Li3CaReN3 (space group R-3)
functional: r²SCAN shifted to the HSE06 gap
ordinary refractive index at 589 nm: 3.07
refractive index along the c axis at 589 nm: 3.57

SrZr(BO₃)₂ (space group R-3, #148)
functional: DFT (r2SCAN)
mean Sr Bader volume: 17.2 Å^3
mean Zr Bader volume: 10.0 Å^3
mean B Bader volume: 1.6 Å^3
mean O Bader volume: 15.4 Å^3